Formula  Symmetry  Functional  Result
AsSSc2  R-3m  r²SCAN  electrical resistivity of a square nanowire 8 nm wide at 300 K (r2SCAN, with any SOC correction) 37.0 micro-ohm cm; τ_Drude (300 K, r2SCAN, SOC-corrected where applicable) 11.0 fs; phonon-limited resistivity at 77 K from the Ziman formula (r2SCAN, including any spin-orbit correction) 1.93 micro-ohm cm; bare plasma frequency from the r2SCAN functional, after any correction for spin-orbit effects 4.93 eV; (1/ρ)(dρ/dT) of the phonon-limited resistivity at 300 K in r2SCAN with any SOC correction 0.384 % per K; ratio of the largest to the smallest principal resistivity 1.10
AsBiS3  P21/c  HSE06+D3  enthalpy of formation -0.26 eV atom⁻¹